First-principles data

Q: What does HSE06 give for K(HNO$_3$)$_2$(NO$_3$) (space group No. 1)?
A: The calculated least direct gap is 4.80 eV.

Q: What does r2SCAN+rVV10 give for CdHSF (space group No. 31)?
A: The density is 3.75 g/cm³, the energy above competing phases is 64 meV/atom and the cohesive energy is 3.07 eV/atom.

Task: estimate the HSE06 result for NaTl2SbTe3 (space group P213).
Answer: calculated band gap 1.09 eV

Task: estimate the r2SCAN+rVV10 result for TiNb12Se25 (space group R3m).
Answer: volume 22.0 Å³/atom

Task: estimate the r2SCAN result for Rh$_3$ZnGeTe (space group No. 129).
Answer: volume 17.4 Å³/atom

Q: What does PBEsol give for RbNi6In3Sb2 (space group P-3m1)?
A: The formation energy is -0.18 eV/atom.

Task: estimate the r2SCAN result for LuTi$_5$Pt$_5$AuGe$_6$ (space group No. 8).
Answer: shear modulus 61 GPa and Young's modulus 162 GPa

Q: What does r2SCAN+U+rVV10 give for MgV$_2$F$_{12}$ (space group No. 148)?
A: The bulk modulus is 24 GPa.